DFT results

elementary step CH2CCH* + * → CHCCH* + H* on Rh(100) / optB88-vdW//rev-vdW-DF2 (remark: not checked against measurements) / ΔE of reaction with adsorbates at infinite separation 0.29 eV
AlI + H → Al + HI (all species adsorbed on Al-terminated NiAl(100)) / r2SCAN+rVV10//rev-vdW-DF2 (remark: this method puts whole depositions too far uphill) / ΔE of reaction with adsorbates at infinite separation 2.12 eV
the reaction N2O* → N2* + O* on Ir(111) precovered with 1.9 (Cp) per nm², 1.61 nm² cell / rev-vdW-DF2 (remark: not checked against measurements; the layer rearranges into a lower form than its reference; the layer has a lower arrangement that the search missed) / ΔE of reaction with adsorbates at infinite separation -2.03 eV
α-cristobalite SiO2(101) with 4.9 single silanols per nm², etch step (*O)2(*S)SiF + HF(g) + NH3(g) → (*O)2SiF2 + *SH + NH3(g) (HF breaking the Si-S back bond, with NH3 as the proton's relay; S in place of one of the site's O neighbours), 1.63 nm² cell / RPBE//r2SCAN+rVV10 (remark: not checked against measurements) / ΣE(isolated products) − ΣE(isolated reactants) 0.57 eV / rxn energy (sep. reactants → sep. products, best site found) 0.56 eV / reaction energy ΔEr (free reactants to adsorbed products, desorption excluded) 0.12 eV / desorption energy E_des of the volatile product 0.45 eV
the reaction SiH3CH3* → SiH2CH3* + H* on Ni/Si-terminated NiSi(111) precovered with 1.9 dmap per nm², 1.54 nm² cell, dmap: 1-dimethylamino-2-propoxide / rev-vdW-DF2 (remark: not checked against measurements; an adsorbed state may be short-lived; the layer rearranges into a lower form than its reference; the layer has a lower arrangement that the search missed) / ΔE of reaction with adsorbates at infinite separation -1.19 eV
Zn2SiO4 glass, reaction Zn-O + H2 → Zn-H + H-O of one molecule with one Zn-O bond, one representative bond of length 1.87 Å between the attacked Zn (bound to 4 O) and the departing O (bound to 1 Si and 2 Zn, at 111° and 127° to the bond) / r2SCAN on r2SCAN+rVV10 geometries (remark: the same calculation in r2SCAN+rVV10 missed its lab check on reaction energies; a learned potential made the glass; the search is unsure in glasses with a metal; reducing the cations instead may be far more favourable) / energy of reaction from the separated gas molecule and glass, negative when energetically favored 1.55 eV
the reaction SiI* + H* → HI* + Si* on Mo/Si-terminated tetragonal MoSi2(110) / rev-vdW-DF2 (remark: not checked against measurements) / ΔE of reaction with adsorbates at infinite separation 0.82 eV
reaction Mo((CH3)3CN)2(CH3NCH2)(N(CH3)2)* → Mo((CH3)3CN)2(N(CH3)2)* + CH3NCH2* on Si-terminated Mo5Si3(110) / rev-vdW-DF2 (remark: this method puts whole depositions too far uphill) / ΔE of reaction with adsorbates at infinite separation -1.60 eV
CH3OH* dissociation to CH3O* + H* on CO/Mo(110) with 12.5 CO species/nm², cell cross-section 1.12 nm^2 / RPBE//rev-vdW-DF2 (remark: not checked against measurements) / ΔE of reaction with adsorbates at infinite separation -0.45 eV
F-terminated wurtzite ZnO(10-10) with 11.9 F/nm², ligand transfer F* + SiHCl3 → Cl* + SiHFCl2, which hands Cl to a top Zn atom (originally bonded to 4 F and 1 O), 1.34 nm^2 surface supercell / RPBE//r2SCAN+rVV10 (remark: not checked against measurements; the ligand ends on another atom; the surface is metastable, as it has a lower form) / energy change of reaction, separated reactants to products after desorption -0.80 eV
(110) facet of MgF2, ligand transfer F* + SiCl2(CH3)2 → Cl* + SiFCl(CH3)2, which hands Cl to a top Mg atom (originally bonded to 5 F), 1.58 nm^2 surface supercell / ωB97M-V//r2SCAN+rVV10 (remark: not checked against measurements; the ligand ends on another atom) / reaction energy from the most strongly bound state found to the separated products 1.37 eV
reaction Zr(N(CH3)2)3(Cp)* + H* → Zr(N(CH3)2)3* + CpH* on Si-terminated ZrSi2(021) (axes c < a < b) / r2SCAN+rVV10//rev-vdW-DF2 (remark: this method puts whole depositions too far uphill) / ΔE of reaction with adsorbates at infinite separation -0.66 eV
otherwise clean GaP(110) surface, reaction H* + H* → H2(g) (recombinative desorption) at two bonded surface atoms (Ga-H and P-H), slab area 1.25 nm² per cell / r2SCAN+rVV10 (remark: not checked against measurements; a state may be no true minimum) / energy of reaction to the adsorbed products, without desorption 0.40 eV / volatile by-product desorption energy 0.09 eV
bare (10-10) surface of GaN, etch step CF3I(g) → CF3 (on 1 Ga) + I (on 1 Ga), where the CF3 is held only through its F, with no bond from its C to the surface (CF3I breaking its C-I bond), supercell cross-section 0.99 nm² / HSE06-D3(BJ)//r2SCAN+rVV10 (remark: not checked against measurements; a far lower form of the product probably exists) / ΔE (separated reactants → product) 0.20 eV
Al–I scission reaction Al(C5H7O2)I2* → Al(C5H7O2)I* + I* (C5H7O2 = acac) on Al/Ir-terminated IrAl(110), acac: acetylacetonate / optB88-vdW//rev-vdW-DF2 (remark: this method puts whole depositions too far uphill) / ΔE of reaction with adsorbates at infinite separation -0.70 eV
AlH(CH3)2I* dissociating to Al(CH3)2I* + H* on Al/Cu-terminated η2-CuAl(001) (b < c < a) / RPBE//rev-vdW-DF2 (remark: this method puts whole depositions too far uphill) / ΔE of reaction with adsorbates at infinite separation 0.14 eV